Simulation summary

Crystal; Case; Functional; Remark; N character of the CBM [%]; Exchange splitting of the conduction band minimum (minority minus majority spin) [eV]
Si3Ge (P-4m2) doped with nitrogen to 2.5×10²⁰ cm⁻³ (2.08% of the germanium sites); ordered alloy host, neutral dopants in a periodic supercell, lattice fixed at undoped r2SCAN values, Cs site, without spin-orbit coupling; r²SCAN; "not checked against measurements; another form is close in energy, and other methods may prefer it"; 2.6; -0.113